At the r2SCAN level, a substitutional cadmium impurity at the lithium site (Cd_Li) in CuLi2As [P-3m1, no. 164] (site fraction 1/36) shows a lattice constant a of 4.165 Å, a lattice constant c of 7.933 Å, a mean distance from the doped site to its 11 nearest neighbours of 2.799 Å and a change in volume per atom of 0.639 %. According to HSE06, CaSr2Ba3(100) [Cmmm, no. 65] (thickness t = 13.3 Å) has a calculated band gap of 0.0 eV. According to r2SCAN, the (010) surface of HfTaNiSi2 [C2/m] (3.8 Å film) has a work function of 4.4 eV. At the PBEsol+SOC level, YbCrO3 [Pnma] (remark: 4f levels left out; 4f moments left out) shows a largest spin moment on one atom of 2.730 μB and a largest orbital moment on one atom, in size of 0.029 μB. Experimentally, it has an ordered moment of 2.8 μB (orthorhombic perovskite, for Cr, neutron diffraction). According to LDA, Si3Te4 [C2/m, no. 12] (remark: doubtful: it includes the strain energy of another functional's geometry) has a formation energy of 0.1 eV per atom. According to r2SCAN, SnTi2Ca2O8(110) [C2/m, no. 12] (thickness t = 15.8 Å) has a surface energy of 1.0 J/m². At the r2SCAN level, a neutral yttrium vacancy defect (v_Y) (next to 3 Mg, 12 Rh and 1 Y) in Rh8Y3Mg [Cm, no. 8] (cell size N_atoms = 36) shows a density of states within about 0.4 eV of the Fermi level of 0.774 states/eV per atom. According to v2-sregTM, the (100) surface of ScB4 [P4/mbm] (13.8 Å film) has a density of states within about 0.2 eV of the Fermi level of 0.189 states/eV per atom. At the LDA level, NiCu2Si [I-4m2] shows a density of states within about 0.4 eV of the Fermi level of 0.427 states/eV per atom. At the r2SCAN+D3(BJ) level, a neutral N interstitial in Ba6Sr2Pd [Fm-3m] (36-atom cell) (remark: doubtful: the moment doesn't fit the electron count, so bands are partly filled on this k-mesh) shows a net spin moment of the cell of 2.25 μB and a largest spin moment on one atom of 0.039 μB. At the vdW-DF2 level, a substitutional tantalum impurity at the vanadium site (Ta_V) (site 2 of 3) in GaMn6V5 [C2/m, no. 12] (site fraction 1/10) (remark: doubtful) shows a density of states within about 0.4 eV of the Fermi level of 0.716 states/eV per atom, a spin polarisation near the Fermi level of -41.26 %, a net spin moment of the cell of 3.647 μB and a largest spin moment on one atom of 0.939 μB. According to PBEsol+DMFT, a neutral aluminum vacancy defect (Va_Al) in AlCr2VB4 [Pmmm, no. 47] (cell size N_atoms = 32) has a largest lasting moment of a d shell in the paramagnet of 0.309 μB and a largest instantaneous moment of a d shell of 1.938 μB.